DFT results

Task: estimate the r2SCAN+rVV10 result for 2H-TaS2 (P63/mmc).
Answer: magnetic moment 0.00 μB per atom

Task: estimate the DFT-HSE06 result for KNbO3 (R-3).
Answer: magnetic moment 0.00 μB per atom

Task: estimate the DFT-PBE result for CsTiCuAs2 (I-4m2).
Answer: magnetic moment 0.00 μB per atom

Q: What does DFT-PBEsol give for ScIrBi (F-43m)?
A: The magnetic moment is 0.00 μB per atom.